Simulation summary

r2SCAN+rVV10 run on shorted parallel-plate capacitor made of (0001)-oriented WZ Al0.67Sc0.33N and (111)-oriented, silicon-terminated CoSi2 electrodes, 8 cation planes thick, ordered alloy with zigzag chains of the rarer cation, fluorite-type CoSi2 strained to fit the film, abrupt single-domain model, polarized from bottom to top, with one N vacancy in the outermost layer at the bottom interface, one per 83 Å², neutral cell, planes counted from the interface that the polarization points away from (remark: not checked against measurements; an electrode reconstructed) finished: defect-induced band shift relative to the Fermi level in cation plane 1 = -0.01 eV, defect-induced band shift relative to the Fermi level in cation plane 2 = 0.11 eV, defect-induced band shift relative to the Fermi level in cation plane 3 = 0.09 eV, defect-induced band shift relative to the Fermi level in cation plane 4 = 0.07 eV, defect-induced band shift relative to the Fermi level in cation plane 5 = 0.06 eV, defect-induced band shift relative to the Fermi level in cation plane 6 = 0.06 eV